DFT results

Task: estimate the PBEsol+DMFT result for D019 WCo3 in P63/mmc (-2.4% biaxial strain in the (0001) plane).
Answer: largest lasting moment of a d shell in the paramagnet 0.200 μB, largest instantaneous moment of a d shell 1.439 μB and mass enhancement of the quasiparticles 1.474

Task: estimate the PBEsol+DMFT result for VAl4 in Im-3m.
Answer: largest lasting moment of a d shell in the paramagnet 0.906 μB, largest instantaneous moment of a d shell 2.017 μB and mass enhancement of the quasiparticles 1.562

Task: estimate the PBEsol+DMFT result for AlPd₂Y₃ in P4/mmm, #123.
Answer: largest lasting moment of a d shell in the paramagnet 0.000 μB, largest instantaneous moment of a d shell 0.747 μB and mass enhancement of the quasiparticles 1.005

Task: estimate the PBEsol+DMFT result for FeMnGe in Pmmn, #59 (+2.4% biaxial strain in the (001) plane).
Answer: largest lasting moment of a d shell in the paramagnet 2.886 μB and largest instantaneous moment of a d shell 3.200 μB

Q: What does PBEsol+DMFT give for PbMnSb₂O₈ in Cmmm, #65?
A: The largest lasting moment of a d shell in the paramagnet is 3.857 μB and the largest instantaneous moment of a d shell is 3.936 μB.

Q: What does PBEsol+DMFT give for V₂SnTe₄ in C2/m, #12?
A: The largest lasting moment of a d shell in the paramagnet is 0.656 μB, the largest instantaneous moment of a d shell is 2.042 μB and the mass enhancement of the quasiparticles is 1.575.

Q: What does PBEsol+DMFT give for niobium ditelluride in Pa3̄, #205?
A: The largest lasting moment of a d shell in the paramagnet is 1.277 μB, the largest instantaneous moment of a d shell is 2.099 μB and the mass enhancement of the quasiparticles is 2.372.

Task: estimate the PBEsol+DMFT result for CrC in Cmcm.
Answer: largest lasting moment of a d shell in the paramagnet 0.157 μB, largest instantaneous moment of a d shell 1.828 μB and mass enhancement of the quasiparticles 1.191

Q: What does PBEsol+DMFT give for VIn₃O₇ in R3m, #160?
A: The largest lasting moment of a d shell in the paramagnet is 0.000 μB and the largest instantaneous moment of a d shell is 1.473 μB.

Q: What does PBEsol+DMFT give for RhCo₃Ru₂ in Pmm2, #25?
A: The largest lasting moment of a d shell in the paramagnet is 0.791 μB, the largest instantaneous moment of a d shell is 1.678 μB and the mass enhancement of the quasiparticles is 1.986.

Q: What does PBEsol+DMFT give for vanadium monoselenide in P6₃/mmc, #194 (remark: not the ground state)?
A: The largest lasting moment of a d shell in the paramagnet is 2.948 μB and the largest instantaneous moment of a d shell is 3.098 μB.

Q: What does PBEsol+DMFT give for NiLi6 in R-3m?
A: The largest lasting moment of a d shell in the paramagnet is 0.091 μB, the largest instantaneous moment of a d shell is 0.875 μB and the mass enhancement of the quasiparticles is 1.148.

Q: What does PBEsol+DMFT give for Fe5In in P4/mmm?
A: The largest lasting moment of a d shell in the paramagnet is 1.955 μB and the largest instantaneous moment of a d shell is 2.418 μB.

Task: estimate the PBEsol+DMFT result for YNi4Cd in F-43m (-1% biaxial strain in the (001) plane).
Answer: largest lasting moment of a d shell in the paramagnet 0.124 μB, largest instantaneous moment of a d shell 0.997 μB and mass enhancement of the quasiparticles 1.620

Q: What does PBEsol+DMFT give for manganese tetraboride in Immm, #71?
A: The largest lasting moment of a d shell in the paramagnet is 0.442 μB, the largest instantaneous moment of a d shell is 1.796 μB and the mass enhancement of the quasiparticles is 1.972.

Task: estimate the PBEsol+DMFT result for HfTi2Cr2N5 in R3m (-1.2% biaxial strain in the (10-10) plane).
Answer: largest lasting moment of a d shell in the paramagnet 2.180 μB and largest instantaneous moment of a d shell 2.612 μB

Task: estimate the PBEsol+DMFT result for γ-Nb₄N₃ in I4/mmm, #139 (+1.5% uniaxial strain along [110]).
Answer: largest lasting moment of a d shell in the paramagnet 0.090 μB, largest instantaneous moment of a d shell 1.631 μB and mass enhancement of the quasiparticles 1.103

Task: estimate the PBEsol+DMFT result for TiV3Mn8 in P-4m2.
Answer: largest lasting moment of a d shell in the paramagnet 0.461 μB, largest instantaneous moment of a d shell 2.029 μB and mass enhancement of the quasiparticles 1.478

Q: What does PBEsol+DMFT give for RuCaSr₂O₆ in I4/m, #87 (-2.4% biaxial strain in the (001) plane, other dimensions held)?
A: The largest lasting moment of a d shell in the paramagnet is 1.416 μB and the largest instantaneous moment of a d shell is 2.076 μB.

Task: estimate the PBEsol+DMFT result for Fe₄PdCo₂ in I4mm, #107 (-1.6% biaxial strain in the (110) plane).
Answer: largest lasting moment of a d shell in the paramagnet 2.443 μB and largest instantaneous moment of a d shell 2.707 μB

Q: What does PBEsol+DMFT give for Mn₄PtFe₄ in I4/mmm, #139?
A: The largest lasting moment of a d shell in the paramagnet is 3.562 μB and the largest instantaneous moment of a d shell is 3.726 μB.

Q: What does PBEsol+DMFT give for Mn6O in P-31m (-2.25% uniaxial strain along [11-20], other dimensions held)?
A: The largest lasting moment of a d shell in the paramagnet is 0.552 μB, the largest instantaneous moment of a d shell is 2.133 μB and the mass enhancement of the quasiparticles is 1.743.

Q: What does PBEsol+DMFT give for SnAl₂GaCoSc₃Ge in Ima2, #46?
A: The largest lasting moment of a d shell in the paramagnet is 0.096 μB, the largest instantaneous moment of a d shell is 1.388 μB and the mass enhancement of the quasiparticles is 1.069.

Task: estimate the PBEsol+DMFT result for AlCoSc₃ in P6₃/mmc, #194 (on the lattice of Sc3CoIn).
Answer: largest lasting moment of a d shell in the paramagnet 0.052 μB, largest instantaneous moment of a d shell 1.375 μB and mass enhancement of the quasiparticles 1.033

Task: estimate the PBEsol+DMFT result for Rh₃PdCa₂Ge₂P₂ in C2, #5.
Answer: largest lasting moment of a d shell in the paramagnet 0.085 μB, largest instantaneous moment of a d shell 1.170 μB and mass enhancement of the quasiparticles 1.065

Q: What does PBEsol+DMFT give for Co₅FeMn₆ in Immm, #71?
A: The largest lasting moment of a d shell in the paramagnet is 3.013 μB and the largest instantaneous moment of a d shell is 3.305 μB.

Q: What does PBEsol+DMFT give for Pd3NiZn2 in P4/mmm?
A: The largest lasting moment of a d shell in the paramagnet is 0.706 μB, the largest instantaneous moment of a d shell is 1.013 μB and the mass enhancement of the quasiparticles is 3.830.

Q: What does PBEsol+DMFT give for Pt₃Mo in I4/mmm, #139?
A: The largest lasting moment of a d shell in the paramagnet is 0.265 μB, the largest instantaneous moment of a d shell is 1.830 μB and the mass enhancement of the quasiparticles is 1.151.

Task: estimate the PBEsol+DMFT result for Ga₅CoFe₄ in P4/mmm, #123 (-2% biaxial strain in the (001) plane).
Answer: largest lasting moment of a d shell in the paramagnet 0.700 μB, largest instantaneous moment of a d shell 1.806 μB and mass enhancement of the quasiparticles 1.801

Task: estimate the PBEsol+DMFT result for SnFe₇ in I4/mmm, #139.
Answer: largest lasting moment of a d shell in the paramagnet 2.335 μB and largest instantaneous moment of a d shell 2.601 μB

Task: estimate the PBEsol+DMFT result for Ni₅Co₃ in P4/mmm, #123.
Answer: largest lasting moment of a d shell in the paramagnet 1.049 μB, largest instantaneous moment of a d shell 1.671 μB and mass enhancement of the quasiparticles 2.398

Q: What does PBEsol+DMFT give for SnNbS₂Se₂ in C2/m, #12?
A: The largest lasting moment of a d shell in the paramagnet is 0.215 μB, the largest instantaneous moment of a d shell is 1.681 μB and the mass enhancement of the quasiparticles is 1.138.